Computed values

strained cells' stresses (r2SCAN+rVV10) run on CdSb2 in I4122, temperature: 600, bands: hse06, carriers: holes, doping: 19 finished: longitudinal modulus, as AMSET was given it = 59 GPa